First-principles data

1. elemental silicon (#227), Si-site Cd impurity at the 90-degree Shockley partial dislocation, Burgers vector 1/6⟨112⟩, line along ⟨110⟩, glide plane (111), core structure: glide set, with the double-period reconstruction, one defect per 15.4 Å of line: r2SCAN distance between cadmium and its closest atom in the bulk, charge -1 2.48 Å, net charge on the cadmium atom from Löwdin population analysis, for the bulk defect with total charge -1 1.28 e, Hirshfeld-projected atomic moment of cadmium in the bulk for defect charge -1 0.14 Bohr magnetons
2. wet-etch step in which aqueous F⁻ breaks the Zr-O bond of the ZrO2 cluster model Zr(OH)3-OZr(OH)3, no additional explicit H2O molecules, 1 mol/L etchant, path in which the incoming group first binds to the metal: ωB97M-V/SMD//B3LYP-D4 (remark: this method missed its lab check; the metal has fewer neighbors than in many solids, so may react far more easily than its film; the metal may hold too few waters; with so few waters the barrier may be far off; ωB97M-V's barriers on metals are below measured ones; forms with a further bridge, which can be much lower, were left out) Gibbs free energy barrier at 25 °C (largest rise from the reactants or any preceding minimum) 96.4 kJ mol⁻¹, per-bond log10 TST rate (rate in s⁻¹) for 1 M etchant at T = 25 °C -4.1
3. BN (F-43m), Mg on B's site next to interstitial H, charge -2, atom: N with 3 B at 1.46 to 1.52 Å and 1 Mg at 1.85 Å, 1.9 Å from the defect: PBEsol ΔSCF on r2SCAN geometries (remark: such values missed their lab check) N 1s BE shift vs. pristine crystal -3.07 eV
4. O(2×2)/Ru(0001) surface with hcp-site O at 1/4 ML coverage, C atom (bonded to H, 2 C and Mo; one of 2 alike) of intact adsorbed Mo(C6H6)2, adsorbed at a surface density of 0.99 × 10¹⁴ per cm²: PBEsol ΔSCF on r2SCAN+rVV10 geometries (remark: not checked against measurements; partly dissociated, with a bond stretched by over 18%; at best metastable, as a reacted form is lower; a bond of the surface opens) core-level C 1s binding-energy shift (relative to C bonded to H, 2 C and Mo in gaseous Mo(C6H6)2, after adding the adsorbate-free surface's work function) -0.77 eV
5. acidic Ge–Si hydrolysis (cluster: GeH2(OH)-SiH3, model for: SiGe, etchant: aq. H3O⁺), 3 more waters included explicitly, 1 mol dm⁻³ etchant, proceeds directly with no adduct: ωB97M-V/SMD//B3LYP-D4 (remark: this method missed its lab check; probably too high, as the hydronium must stay beside the bond) ΔG(separated reactants → reactant complex) at 25 °C 19.3 kJ mol⁻¹, Gibbs free energy of the transition state (Ge–O formation, Ge–Si cleavage, 4 H transfers) relative to the separated reactants at 25 °C 200.6 kJ mol⁻¹, relative Gibbs energy of the post-reaction complex (25 °C, separated reactants as zero) 2.4 kJ mol⁻¹
6. InGaZnO4 (R3m) with Re on 11.1% of the Zn sites (1.4×10²¹ cm⁻³), crystal with Ga and Zn in separate layers, periodic array of neutral dopants, at the undoped r2SCAN lattice, site symmetry 1, no spin-orbit coupling: TASK on r2SCAN geometries (remark: not checked against measurements; another form is close in energy, and other methods may prefer it) penetration of the Fermi level into the rigid conduction band of the undoped host filled with as many electrons 1.249 eV, DOS at the Fermi level in the rigid-band approximation (undoped host, same electron density) 2.1e+21 per eV per cm³
7. amorphous multicomponent oxide with In, Ga and Zn cations in a mole ratio of 3:1:2, O atom (neighbours Zn at 1.94 Å (which has 4 O), In at 2.08 Å (6 O), In at 2.21 Å (6 O), In at 2.28 Å (6 O); 2.69 Å from the defect) at interstitial H (charge -1; as H on metal; nearest metals In at 1.8 Å, Zn at 2.0 Å, Ga at 2.7 Å, In at 2.8 Å and Zn at 2.9 Å): LAK ΔSCF on r2SCAN geometries (remark: not checked against measurements; a learned potential made the glass; usually not the lowest form at this charge; includes a lasting rearrangement of the glass; without the cell's charged background, about 0.2 eV higher per unit of positive charge) O 1s core-level shift (CLS) from the mean O binding energy in the pristine film -0.51 eV
8. aluminium nitride, Ca_{Al}-Sc_{Al}, charge 0, spin 1/2, about C1 symmetry, nucleus: Al with 4 N at 1.86 to 1.90 Å, 1.9 Å from the atom with the most spin: r2SCAN on HSE06 geometries (remark: the isotropic part lacks core polarization) a_iso(²⁷Al) -25.9 MHz, ²⁷Al anisotropic hyperfine constant b (A∥ = a + 2b) 0.53 MHz